Calculations on AlInSe4 (C2/m) with rVV10 (remark: doubtful: the cell and its end members may not have kept one structure) yield an energy of mixing from InSe2 and AlSe2 in the C2/m structure of 20.99 meV/atom.